Calculated properties

[r2SCAN+U] triclinic Ba4AgMo5O20 (space group #2): modulus of elasticity = 55 GPa
[r2SCAN+U] triclinic TiV9O25 (space group #1): modulus of elasticity = 63 GPa
[r2SCAN+U] NiAl3V4O16 (space group P-1): modulus of elasticity = 175 GPa
[r2SCAN+rVV10] Zn4Be3H4Te5 (space group P1): modulus of elasticity = 65 GPa
[r2SCAN+U] triclinic FeAl10Mo9O30 (space group #1): modulus of elasticity = 162 GPa
[DFT-r2SCAN] monoclinic Zn2PtO4 (space group #8): modulus of elasticity = 156 GPa
[DFT-r2SCAN] Sc3Ti4WN8 (space group R-3m): modulus of elasticity = 449 GPa
[DFT-r2SCAN] triclinic NiHf11O24 (space group #2): modulus of elasticity = 256 GPa
[DFT-r2SCAN] triclinic CuZn14Ga3Al6TaV7N32 (space group #1): modulus of elasticity = 207 GPa
[DFT-r2SCAN] triclinic Y8AlSi2O16(AsO4) (space group #1): modulus of elasticity = 142 GPa
[r2SCAN+U] triclinic Ni11Mn2O13 (space group #2): modulus of elasticity = 257 GPa
[r2SCAN+rVV10] rhombohedral Li6Mg5Ni14Cu4Bi16 (space group #166): modulus of elasticity = 84 GPa
[r2SCAN+rVV10] triclinic Ba19Se21 (space group #2): modulus of elasticity = 52 GPa
[DFT-r2SCAN] monoclinic Mg10Hg2B18O39 (space group #8): modulus of elasticity = 218 GPa
[DFT-r2SCAN] Ti4Pd20AgAu11In4 (space group P2/m): modulus of elasticity = 124 GPa
[DFT-r2SCAN] trigonal Hf5BN3 (space group #156): modulus of elasticity = 356 GPa